Within rev-vdW-DF2, the reaction NH2NH* → NHNH* + H* on Rh(111) precovered with 11.9 F per nm² (1.01 nm² cell) (remark: this method missed its lab check on clean surfaces' barriers; the barrier may be too high, as the path starts above the reactants' lowest state) is found to have an E_TS − E_IS, with the adsorbed reactant as initial state of 2.83 eV, a reverse E_a relative to isolated adsorbed products of 1.54 eV and a change in transition-state energy from the clean surface, with both energies relative to the gas of 0.99 eV.
surface decomposition of CH₃C(CH₂)(CH₃)N* to CH₃C(CH₂)CH₃* + N* on the Si termination of TaSi₂(10-12) was studied in rev-vdW-DF2 (remark: this method missed its lab check; the surface itself rearranges; the barrier may be far too high, as the path may not begin at the reactant's lowest pose), where its E_TS − E_IS, with the adsorbed reactant as initial state equals 0.80 eV.
the reaction CH3NC(CH2)NCH3* → CH3NCCH2* + CH3N* on Si-terminated IrSi(011) (axes b < a < c) was studied in RPBE//rev-vdW-DF2, where its E_TS − E_IS, with the adsorbed reactant as initial state equals 1.15 eV.
CH₃CH(CH₃)OH* dissociation to CH₃CH(CH₃)O* + H* at the (110) surface of tungsten was studied in optB88-vdW//rev-vdW-DF2 (remark: the same calculation in rev-vdW-DF2 missed its lab check), where its E_TS − E_IS, with the adsorbed reactant as initial state equals 0.33 eV and its E_TS − E(gas-phase reactant) equals -0.76 eV.
CH₂NH* dissociation to CH₂N* + H* at the (111) surface of copper was studied in rev-vdW-DF2 (remark: this method missed its lab check), where its E_TS − E_IS, with the adsorbed reactant as initial state equals 1.31 eV and its E_TS − E(gas-phase reactant) equals 0.57 eV.
the elementary step N(CH₃)₂* → CH₃NCH₂* + H* on the Si-terminated (011) surface of PtSi (axes b < a < c) was studied in rev-vdW-DF2 (remark: this method missed its lab check), where its E_TS − E_IS, with the adsorbed reactant as initial state equals 0.76 eV.
Within r²SCAN+rVV10//rev-vdW-DF2, Al(N(CH₃)₂)(C₂H₅)* decomposition to Al(N(CH₃)₂)* and C₂H₅* on aluminum-terminated Al₃Ta(110) (remark: the same calculation in rev-vdW-DF2 missed its lab check; the saddle has no imaginary mode on a rigid slab) is found to have an E_TS − E_IS, with the adsorbed reactant as initial state of 1.10 eV.
Cl loss from adsorbed Mo(NH)(OH)Cl to give Mo(NH)(OH)* and Cl* on β-Mo₂N(001) with Mo/N termination was studied in optB88-vdW//rev-vdW-DF2 (remark: the same calculation in rev-vdW-DF2 missed its lab check), where its E_TS − E_IS, with the adsorbed reactant as initial state equals 0.09 eV.
the reaction Ta(N(CH3)2)(NH2)* → Ta(N(CH3)2)* + NH2* on N-terminated ε-TaN(10-11) was studied in optB88-vdW//rev-vdW-DF2 (remark: the same calculation in rev-vdW-DF2 missed its lab check), where its E_TS − E_IS, with the adsorbed reactant as initial state equals 0.81 eV.
Within rev-vdW-DF2, surface decomposition of SiCl₃I* to SiCl₂I* + Cl* on the Si termination of NbSi₂(10-12) (remark: this method missed its lab check; further bonds break past the saddle) is found to have an E_TS − E_IS, with the adsorbed reactant as initial state of 0.50 eV and an E_TS − E(gas-phase reactant) of -0.07 eV.
the reaction SiHCl3* → SiHCl2* + Cl* on Si-terminated C49-TiSi2(021) (axes a < c < b) was studied in rev-vdW-DF2 (remark: this method missed its lab check; a lower path, on which other bonds change too, may exist; the saddle is mainly another motion than the bond's breaking; further bonds break past the saddle), where its E_TS − E_IS, with the adsorbed reactant as initial state equals 0.44 eV and its E_TS − E(gas-phase reactant) equals 0.10 eV.
the reaction CH3NCH* → CH3N* + CH* on Mo/Si-terminated tetragonal MoSi2(110) was studied in optB88-vdW//rev-vdW-DF2 (remark: the same calculation in rev-vdW-DF2 missed its lab check), where its E_TS − E_IS, with the adsorbed reactant as initial state equals 1.22 eV.
the dissociation of SiH₃N(C(CH₃)(NCH₃))(CH₃)* into Me-amd* and SiH₃* on Ni/Si-terminated NiSi(111) (Me-amd: N,N'-dimethylacetamidinate) was studied in RPBE//rev-vdW-DF2 (remark: it probably has a faster way to split), where its E_TS − E_IS, with the adsorbed reactant as initial state equals 0.66 eV and its E_TS − E(gas-phase reactant) equals 0.23 eV.
Within r²SCAN+rVV10//rev-vdW-DF2, the loss of one H atom from adsorbed CH₃NHC to the Al/Co-terminated CoAl(110) surface, leaving CH₃NC* and H* (remark: the same calculation in rev-vdW-DF2 missed its lab check; the slab's lower magnetic state isn't used) is found to have an E_TS − E_IS, with the adsorbed reactant as initial state of 1.34 eV.
ligand dissociation (Ti(CH₃C(CH₂)CH₃)Cl₃* → TiCl₃* + CH₃C(CH₂)CH₃*) on the Al termination of γ-TiAl(110) was studied in RPBE//rev-vdW-DF2, where its E_TS − E_IS, with the adsorbed reactant as initial state equals 0.31 eV.
the reaction TiCp(NH)Cl3* → TiCpCl3* + NH* on N/Ti-terminated TiN(100) was studied in r²SCAN+rVV10//rev-vdW-DF2 (remark: the same calculation in rev-vdW-DF2 missed its lab check), where its E_TS − E_IS, with the adsorbed reactant as initial state equals 2.22 eV.
Within RPBE//rev-vdW-DF2, the reaction Ir(C2H4)2(Cp)* → Ir(cyclo[CCHCHCHCH])(C2H4)2* + H* on Al/Ir-terminated IrAl(110) (remark: the reactant is unbound in this method, so this means little) is found to have an E_TS − E_IS, with the adsorbed reactant as initial state of 0.31 eV.
the reaction Ru(dmbd)(CO)3* → Ru(CO)3* + dmbd* on Ru(0001) precovered with 7.5 NH per nm² (1.59 nm² cell, dmbd: 2,3-dimethylbutadiene) was studied in optB88-vdW//rev-vdW-DF2 (remark: the same calculation in rev-vdW-DF2 missed its lab check on clean surfaces' barriers; a lower path may have been missed; only an estimate, as no saddle converged), where its E_TS − E_IS, with the adsorbed reactant as initial state equals 1.09 eV and its E_TS − E(gas-phase reactant) equals -1.66 eV.
scission of surface-bound AlH(CH₂CHCH₂) into surface-bound AlH and CH₂CHCH₂ on the Al/Rh termination of RhAl(110) was studied in rev-vdW-DF2 (remark: this method missed its lab check), where its E_TS − E_IS, with the adsorbed reactant as initial state equals 0.85 eV.
the elementary step C2* → 2C* on HfN(100) terminated by both Hf and N was studied in rev-vdW-DF2 (remark: this method missed its lab check; the program warned about an electronic state), where its E_TS − E_IS, with the adsorbed reactant as initial state equals 2.91 eV.
Within r²SCAN+rVV10//rev-vdW-DF2, surface decomposition of CH₂C(CH₂)NH* to CH₂C(CH₂)N* + H* on the Si termination of NiSi₂(111) (remark: the same calculation in rev-vdW-DF2 missed its lab check) is found to have an E_TS − E_IS, with the adsorbed reactant as initial state of 1.43 eV.
Within r²SCAN+rVV10//rev-vdW-DF2, IrF₆* → IrF₅* + F* on Ir(111) precovered with 3.9 NH/nm² (1.03 nm² cell) (remark: the same calculation in rev-vdW-DF2 missed its lab check on clean surfaces' barriers; the layer has a lower arrangement that the search missed; the barrier may be far too high, as the path may not begin at the reactant's lowest pose; the search may have missed a lower arrangement of the layer) is found to have an E_TS − E_IS, with the adsorbed reactant as initial state of 0.43 eV, an E_TS − E(gas-phase reactant) of -3.18 eV and a change in transition-state energy from the clean surface, with both energies relative to the gas of -0.42 eV.
the reaction SiClN(CH3)2* → N(CH3)2* + SiCl* on Si-terminated TiSi(210) (axes b < c < a) was studied in optB88-vdW//rev-vdW-DF2 (remark: the same calculation in rev-vdW-DF2 missed its lab check; the saddle has no imaginary mode on a rigid slab), where its E_TS − E_IS, with the adsorbed reactant as initial state equals 1.04 eV.
Within optB88-vdW//rev-vdW-DF2, scission of surface-bound CoH(PF₃)₂ into surface-bound CoH(PF₃) and PF₃ on the Co/Si termination of CoSi(100) (remark: the same calculation in rev-vdW-DF2 missed its lab check) is found to have an E_TS − E_IS, with the adsorbed reactant as initial state of 0.79 eV.